Simulation summary

the Bethe-Salpeter equation (on r²SCAN's bands) run on MgTl4Cl6 (space group No. 229) finished: lowest singlet exciton binding energy from the Bethe–Salpeter equation = 0.517 eV, lowest bright exciton oscillator strength for optimally polarised light = 1.0 per nm³, total oscillator strength f_tot of the first bright exciton = 0.99 per nm³, E(first non-dark singlet) − E(S1) = 59 meV, energy of the first bright exciton relative to the lowest singlet exciton = 59 meV
Boltzmann equation in PBEsol run on orthorhombic zinc silicon nitride, temperature: 300, grain: 20 finished: directionally averaged lattice thermal conductivity κl at 300 K from the phonon BTE with PBEsol force constants = 52.83 W/(m·K), smallest principal value of the PBEsol BTE lattice thermal conductivity tensor at 300 K = 47.55 W/(m·K), κL,max/κL,min at 300 K from the PBEsol phonon BTE = 1.26, mean frequency-normalised phonon broadening at 300 K from Boltzmann transport with the PBEsol functional = 0.73 %, coherence fraction κC/κL at 300 K (PBEsol, BTE) = 0.37 %, directionally averaged κL at 300 K for 20 nm grains from the PBEsol phonon BTE = 4.62 W/(m·K)
r²SCAN run on Ta8Fe (space group I4/mmm), (301) surface finished: WF = 4.73 eV
r²SCAN run on CrMn5O8 (space group No. 12) finished: largest atomic magnetic moment = 3.90 μ_B, magnetization = 0.08 T, min(E_non-FM) − EFM = -64 meV per magnetic atom
r²SCAN+rVV10 run on Tl2SrO4 (space group Pnma) finished: formation enthalpy = -1.56 eV/atom
PBE0 run on Hf3Ca2O8 (space group No. 12) finished: static relative permittivity = 14.0
HSE run on NbCu2NaS4 (space group No. 40) finished: calculated direct band gap = 2.72 eV
r²SCAN run on Ni3Si (space group Pm-3n) finished: crystal density = 7.95 g/cm³, formation energy ΔEcp relative to the most competing phases = 184 meV per atom, cohesive energy = 4.91 eV/atom, electronic density of states at the Fermi level N(EF) = 0.79 per eV per atom; vs measured: Ni3Si (cubic, Pm-3m): density 7.9 g/cm³
r²SCAN run on NbW4 (space group C2/m) finished: net magnetization = 0.00 Bohr magnetons per atom
r²SCAN+U run on NiNb2O4(SO3)2 (space group P-1) finished: formation enthalpy = -2.02 eV/atom
PBEsol with the coupling to phonons run on Mo2Ti2C3 (space group No. 12) finished: Sommerfeld coefficient = 7.50 mJ/(mol K²)
r²SCAN, with independent particles run on Pt2Sn3 (space group P63/mmc), gap: HSE06, wavelength: 193, period: 100, width: 30, height: 150 finished: n_film(193 nm) = 1.41, film extinction coefficient at 193 nm = 2.09
r²SCANh run on lanthanum lutetium oxide (LaLuO3) (space group No. 62) finished: average volume per atom = 14.6 Å³ per atom
r²SCAN run on Cr4CaC4 (space group No. 87), (110) slab finished: WF = 2.07 eV
Boltzmann equation in r²SCAN run on Mg3TeO6 (space group R-3) finished: relative coherence contribution to the lattice thermal conductivity at 300 K (BTE, r2SCAN) = 7.20 %, ratio of largest to smallest principal lattice thermal conductivity at 300 K from the phonon Boltzmann equation at the r²SCAN level = 1.00, smallest principal value of the lattice thermal conductivity tensor at 300 K calculated with the r²SCAN functional = 8.40 W/(m·K), mean relative spectral width of the phonon modes at 300 K from Boltzmann transport theory at the r²SCAN level = 1.64 %, κl,avg (300 K, phonon BTE, r2SCAN) = 8.40 W/(m·K)
r²SCAN run on Fe8Al3 (space group R-3m) finished: average interband ε2 from 800 to 2500 nm = 20.1, spectrally averaged (700–1350 nm) volume-normalised absorption of a small nanosphere in water = 6.56 μm² per μm³, spectrally averaged (400–700 nm) volume-normalised absorption of a small nanosphere in water = 17.3 μm² per μm³
r²SCAN run on UCa2BaN4 (space group No. 42) finished: crystal density = 6.30 g/cm³, formation energy ΔEcp relative to the most competing phases = 89 meV per atom, cohesive energy = 5.14 eV/atom
r²SCAN run on PtY4Te (space group No. 62) finished: transport spin polarization (negative if minority spins dominate) = 0.00 %, minimum plasma frequency over all directions = 0.92 eV, free-carrier plasma frequency along the direction where it is highest = 3.21 eV, ρλ = 30.7 10⁻¹⁶ Ω m², resistivity–mean free path product along the most favorable axis = 12.9 10⁻¹⁶ Ω m², resistivity–mean free path product along the least favorable axis = 135.5 10⁻¹⁶ Ω m²
r²SCAN+rVV10 run on CdDyCsTe3 (space group No. 63), (010) slab (remark: may be polar) finished: surface formation energy = 0.63 J/m2
DD-RSH-CAM run on scandium oxysulfide (Sc2O2S) (space group No. 194) finished: calculated electronic band gap = 3.81 eV
DD-RSH-CAM with spin-orbit coupling run on VZn2BiO6 (space group No. 2) finished: calculated bandgap difference (lowest direct − fundamental, DD-RSH-CAM) = 0.00 eV
HSE run on Cd2SeS (space group P3m1) finished: calculated direct band gap = 1.69 eV, crystal density = 5.13 g/cm³, formation energy ΔEcp relative to the most competing phases = 8 meV per atom
r²SCAN+rVV10 run on cesium hydrosulfide (CsSH) (space group No. 87) finished: crystal density = 3.65 g/cm³, formation energy ΔEcp relative to the most competing phases = -200 meV per atom, cohesive energy = 3.03 eV/atom
r²SCAN run on ThCuTlSe3 (space group No. 63) finished: shear modulus = 12 GPa, Young's modulus (Y) = 32 GPa
r²SCAN run on Zr4RhGa (space group I422) finished: e-ph-limited resistivity at 300 K, minimised over current direction = 41.26 uOhm cm
Boltzmann equation in the hybrid HSE06, with Sr's mass set to 40.1 run on strontium pyrotantalate (Sr2Ta2O7) (space group No. 227), temperature: 300, mass of: Sr, mass: 40.1 finished: relative coherence contribution to the lattice thermal conductivity at 300 K (BTE, HSE06, mass of one element modified) = 14.66 %, 4ph share of the total scattering rate of heat-carrying phonons at 300 K (HSE06 phonon BTE, mass substitution on one element) = 16.0 %, median mean free path for heat conduction at 300 K from the phonon Boltzmann equation with HSE06 and a modified mass for one element = 11.0 nm, κL along a at 300 K (HSE06 BTE, one element's mass changed) = 4.64 W/(m·K), lattice thermal conductivity along the b axis at 300 K from the Boltzmann transport equation in HSE06 with the atomic mass of one element changed = 4.64 W/(m·K), c-axis lattice thermal conductivity κl at T = 300 K from Boltzmann transport with the HSE06 hybrid functional and a modified mass for one element = 4.64 W/(m·K)
GGA-PBEsol run on Sc5P4Se (space group No. 87) finished: electrical resistivity at 300 K = 14.2 uOhm cm
the Boltzmann equation for a metal (on r²SCAN's electron-phonon coupling, with PBEsol's spin-orbit correction) run on Ta2Zr3C5 (space group No. 166) finished: electron mean free path λ at 300 K (r2SCAN, with any SOC correction) = 6.1 nm, phonon-limited electrical resistivity at 300 K (r2SCAN, including any spin-orbit correction) = 23.66 uOhm cm, r2SCAN resistivity of a square wire of width 8 nm at 300 K, including any spin-orbit correction = 43.0 uOhm cm, electron mean free time in the Drude model at 300 K = 7.88 fs, resistivity anisotropy ρ_max/ρ_min (r2SCAN, with any spin-orbit correction) = 1.05, r2SCAN electron-phonon resistivity at 300 K in the lowest-resistivity direction, including any SOC correction = 22.97 uOhm cm
r²SCAN run on ψ-In2Au3 finished: net magnetization = 0.00 Bohr magnetons per atom
Boltzmann equation in r²SCAN run on AlMg2CuS4 (space group No. 121) finished: relative coherence contribution to the lattice thermal conductivity at 300 K (BTE, r2SCAN) = 2.90 %, ratio of largest to smallest principal lattice thermal conductivity at 300 K from the phonon Boltzmann equation at the r²SCAN level = 1.02, smallest principal value of the lattice thermal conductivity tensor at 300 K calculated with the r²SCAN functional = 6.04 W/(m·K), mean relative spectral width of the phonon modes at 300 K from Boltzmann transport theory at the r²SCAN level = 2.33 %, κl,avg (300 K, phonon BTE, r2SCAN) = 6.09 W/(m·K)
GGA-PBEsol run on Bi2Ag2Sr (space group No. 129), (112) slab finished: WF = 4.00 eV
r²SCAN run on Heusler Co2MnGa (space group Fm-3m) finished: average volume per atom = 11.4 Å³ per atom